Simulation summary

When an O atom (neighbours Ga at 1.89 Å (which has 4 O), Zn at 1.99 Å (4 O), Zn at 2.02 Å (4 O), Ga at 2.08 Å (5 O)) in InGaZnO4 (amorphous, quench rate = 270 K/ps) (defect-free, quenched sample 8, 1 eV broadening, energy scale calibrated to ZnO's measured peak) is calculated with r2SCAN with half a core hole (remark: not checked against measurements; a learned potential made the glass), the O K-edge absorption intensity at the top of peak 1 of 3 (as a cross section) is 1.22 Mb, the peak absorption cross section at the oxygen K edge (2nd peak out of 3) is 0.94 Mb and the O K-edge XAS peak height (absolute cross section, 3rd of 3 peaks) is 0.81 Mb.